We ran CHGNet 0.3.0 (machine-learned potential) on La₄Zn₄Al₃In (Pm) (-0.75% [100] uniaxial strain) and found that its volume is 23.9 Å³/atom.
We ran OFR2 on Ta₃Cr₅ (Cmmm) (+3% [010] uniaxial strain) and found that its volume is 13.7 Å³/atom.